Computed values

[DFT-PBEsol] orthorhombic BeTl₂GeTe₄ (#42): energy of formation = -0.18 eV/atom